Cd1 O3 Zn2 [Pm, No. 6], nitrogen replacing oxygen (site 4 of 6), with 4.17% nitrogen / DD-r²SCANH / calculated widest gap near the Fermi level 1.901 eV / calculated gap between filled and empty levels 1.901 eV / net spin moment of the cell 1 μB / largest spin moment on one atom 0.652 μB
N1 Nb2 Zr1 [P4/nmm, No. 129] / r2SCAN / formation energy -0.93 eV/atom
La1 Ni7 Y1 [R3m, No. 160] / r²SCAN+rVV10 / calculated band gap 0.00 eV
Au1 Pd4 Sn1 [C2/m, No. 12] / optPBE-vdW / density of states within about 0.2 eV of the Fermi level 0.412 states/eV per atom
orthorhombic ZnSiN2 [Pna21], Bi substituting for Zn, 1 in 8 / r2SCAN / net spin moment of the cell 1 μB / largest spin moment on one atom 0.168 μB
Al3 Ru4 Ti1 [I4/mmm, No. 139] / WC / density of states within about 0.4 eV of the Fermi level 0.686 states/eV per atom
Fe2 Ga3 Ir4 Pd2 Ti4 Zn1 [Fmm2, No. 42] / HISS (remark: doubtful: it includes the strain energy of another functional's geometry) / energy of mixing from Ti2FeIr2PdZn2 and Ti2FeIr2PdGa2 in the P-4m2 structure -98.44 meV/atom
orthorhombic perovskite SrZrO$_3$ [Pnma, No. 62], scandium replacing strontium, 1 out of 8 / HSE06 / calculated widest gap near the Fermi level 5.467 eV / calculated gap between filled and empty levels 0.000 eV
Ba1 Pt2 Y1 [P4/mmm, No. 123] / PBEsol / lowest optical phonon at the zone centre (negative if imaginary) 55.52 cm⁻¹
Nb5 Te4 [I4/m, No. 87], manganese replacing niobium (7-fold site), 1 out of 15 / r2SCAN (remark: doubtful: the cells may differ in a second way, such as a distortion that only some of them made, so their differences needn't come from the stated change) / mean distance from the doped site to its 7 nearest neighbours 2.900 Å
Ag1 As1 S1 [Pnma, No. 62], neutral arsenic on the sulfur site, vs. pure elements, 48 atoms/cell / LDA (remark: doubtful: it includes the strain energy of another functional's geometry) / formation energy 1.01 eV
Ba4 Bi3 Fe1 O12 [Im$\bar{3}$m, No. 229], neutral vacant oxygen site (next to 2 Bi), vs. pure elements, 40 atoms/cell / optPBE-vdW (remark: doubtful: it includes the strain energy of another functional's geometry) / formation energy 2.05 eV